Simulation summary

At the MACE-MPA-0 (machine-learned potential) level, Ca substituting for Sn in A15 Nb3Sn (Pm-3n) (1 in 8) shows a substitution energy of 3.2 eV. At the HSE06 hybrid DFT level, a zinc-on-gallium substitution (Zn_Ga) in ZrGaAl2 (#139) (1 in 9) (remark: doubtful) shows a substitution energy of 0.8 eV. According to AM05, a silver-on-cadmium substitution (Ag_Cd) in CdSnAsSb (#9) (1 in 8) (remark: doubtful: it includes the strain energy of another functional's geometry) has a substitution energy of 0.8 eV. At the OFR2 level, a zirconium-on-niobium substitution (Zr_Nb) in 1T-niobium ditelluride (1 in 9) (remark: doubtful: it includes the strain energy of another functional's geometry) shows a substitution energy of -1.4 eV. At the r2SCAN meta-GGA level, an aluminum-on-zinc substitution (Al_Zn) in Mg2Cu3Zn (#194) (1 in 6) shows a substitution energy of -0.4 eV. At the WC level, an indium-on-zirconium substitution (In_Zr) in polar orthorhombic zirconia (1 in 8) (remark: doubtful: it includes the strain energy of another functional's geometry) shows a substitution energy of 8.0 eV. According to r2SCAN+D3(BJ), a bromine-on-sulfur substitution (Br_S) (3-fold site) in Bi4As2S3 (#164) (1 in 12) has a substitution energy of -0.1 eV. According to MS-PBEl, a boron-on-carbon substitution (B_C) (site 3 of 4) in Hf2TiC3 (#164) (1 in 24) (remark: doubtful: it includes the strain energy of another functional's geometry) has a substitution energy of 1.4 eV. According to DFT (PBEsol), a silver-on-copper substitution (Ag_Cu) in Pt3CuAl2 (#123) (1 in 4) has a substitution energy of 0.4 eV. At the r2SCAN meta-GGA level, In substituting for Sn (site 1 of 2) in YRu4Sn6 (I-42m) (1 in 18) shows a substitution energy of 0.7 eV. At the DFT (PBEsol) level, a tantalum-on-zirconium substitution (Ta_Zr) in Zr2GaSb3 (#115) (1 in 8) shows a substitution energy of 1.4 eV. According to r2SCAN+D3(BJ)-ATM, I substituting for Se (5-fold site) in BaSe3 (Cmcm) (1 in 24) (remark: doubtful: it includes the strain energy of another functional's geometry) has a substitution energy of -0.7 eV. At the rVV10 level, a niobium-on-molybdenum substitution (Nb_Mo) in TaWMo2Se8 (#44) (1 in 4) shows a substitution energy of -0.6 eV. According to DFT (PBEsol), a nickel-on-iron substitution (Ni_Fe) (next to 8 Fe) in Fe5Al (#12) (1 in 20) has a substitution energy of 0.4 eV. At the DFT (PBEsol) level, a magnesium-on-silver substitution (Mg_Ag) in 2H-silver nickelate (#194) (1 in 8) shows a substitution energy of -1.9 eV. According to DFT-LDA, an arsenic-on-tellurium substitution (As_Te) in NbTeBr3 (#13) (1 in 8) (remark: doubtful: it includes the strain energy of another functional's geometry) has a substitution energy of 0.8 eV. At the HSE06 hybrid DFT level, an iron-on-silicon substitution (Fe_Si) in Sc5Si3 (#193) (1 in 12) (remark: doubtful: it includes the strain energy of another functional's geometry) shows a substitution energy of 4.0 eV. According to r2SCAN+SOC, an arsenic-on-selenium substitution (As_Se) in Nb2Pt3S8Se2 (#164) (1 in 6) (remark: doubtful: it includes the strain energy of another functional's geometry) has a substitution energy of 0.7 eV. According to DFT-LDA, Ag substituting for Ru (next to 11 Cu and 1 Ru) in Ru3Cu8 (C2/m) (1 in 9) (remark: doubtful: it includes the strain energy of another functional's geometry) has a substitution energy of -0.4 eV. At the DFT (PBEsol) level, a tin-on-palladium substitution (Sn_Pd) in ZrPdSi (#62) (1 in 8) shows a substitution energy of 2.5 eV. At the r2SCAN+rVV10 level, a cobalt-on-calcium substitution (Co_Ca) in brownmillerite-type dicalcium aluminate (1 in 8) shows a substitution energy of 5.3 eV. According to r2SCAN+D3(BJ)-ATM, a germanium-on-bismuth substitution (Ge_Bi) (site 2 of 2) in SrBi2ZrO6 (#146) (1 in 8) has a substitution energy of 0.6 eV. At the DFT (PBEsol) level, S substituting for O (site 8 of 8) in MgZn3W4O16 (P2) (1 in 32) shows a substitution energy of 3.6 eV. At the r2SCAN meta-GGA level, a sulfur-on-selenium substitution (S_Se) (site 1 of 3) in La8Ge3Se5 (#166) (1 in 10) shows a substitution energy of -0.3 eV.